Calculated properties

compound; space group; system; functional; remark; substitution energy E_sub [eV]
Ag; Fm-3m; Al substituting for Ag, 1 in 27; PET-OMat-S (machine-learned potential); -; -0.43
ZrSnS2Se2; #9; substitutional aluminum on the tin site, sublattice concentration 1/4; GGA-PBEsol; -; -0.67
TaCo3; #194; substitutional nickel on the cobalt site, sublattice concentration 1/18; SevenNet-0 (machine-learned potential); -; -0.22
CuHfP2; #129; substitutional cobalt on the copper site, sublattice concentration 1/8; PET-OMat-S (machine-learned potential); -; -0.42
UAgCu4; #216; substitutional hafnium on the uranium site, sublattice concentration 1/4; HSE; "not the ground state; doubtful: it includes the strain energy of another functional's geometry"; -2.73
Ta5Ti3C8; C222; Nb substituting for Ti (site 2 of 2), 1 in 6; r²SCAN; -; 0.97
rock-salt scandium(III) nitride; #225; substitutional selenium on the scandium site, sublattice concentration 1/27; GGA-PBEsol; -; 7.11
hexagonal beta-CuCNS; -; substitutional cadmium on the copper site, sublattice concentration 1/8; PBEsol+D3(BJ); doubtful: it includes the strain energy of another functional's geometry; 1.81